[HSE] La₂OS₂ (Cmc2₁, #36), (010)-oriented surface, film 15.3 angstroms in thickness: surface energy per unit area = 0.83 J m⁻²
[r²SCAN] Sr₃Au₂Ga₄ (C2/m, #12), (010)-oriented surface, film 6.7 angstroms in thickness: surface energy per unit area = 0.89 J m⁻²
[r²SCAN] LaRhSi (P2₁3, #198), (001)-oriented surface, film 6.3 angstroms in thickness: surface energy per unit area = 1.39 J m⁻²
[r2SCAN+D3(BJ)-ATM] SrCd2 (Imma), (110) surface, 8.5 Å film: surface energy per unit area = 0.86 J m⁻²
[PET-OMat-S (machine-learned potential)] honeycomb layered Na₃SbCo₂O₆, (010)-oriented surface, film 9.1 angstroms in thickness: surface energy per unit area = 0.77 J m⁻²
[GGA-PBEsol] MgHfPtPd (F-43m, #216), (110)-oriented surface, film 6.8 angstroms in thickness: surface energy per unit area = 1.52 J m⁻²
[DFT-LDA] rutile-type iridium oxide, (100)-oriented surface, film 9.0 angstroms in thickness (remark: doubtful: it includes the strain energy of another functional's geometry): surface energy per unit area = 2.74 J m⁻²
[r2SCAN+D3(BJ)-ATM] ordered TiTa₀.₅Nb₁.₅ (P-1, #2), (010)-oriented surface, film 10.7 angstroms in thickness: surface energy per unit area = 2.63 J m⁻²
[MACE-MPA-0 (machine-learned potential)] MgLaCuP2 (P3m1), (11-20) surface, 8.2 Å film: surface energy per unit area = 0.91 J m⁻²
[vdW-DF-cx] Au₆AgIn₂ (P4₂/mnm, #136), (100)-oriented surface, film 13.3 angstroms in thickness (remark: doubtful: it includes the strain energy of another functional's geometry): surface energy per unit area = 1.44 J m⁻²
[GGA-PBEsol] Mg5MnPt6 (Immm), (001) surface, 6.2 Å film: surface energy per unit area = 1.60 J m⁻²
[SCAN+rVV10] ZnSe (Pmmn), (010) surface, 12.3 Å film (remark: doubtful: it includes the strain energy of another functional's geometry): surface energy per unit area = 0.31 J m⁻² [measured: ZnSe (F-43m): surface energy 0.6 J/m² ((110) face, fracture energy, fracture experiments)]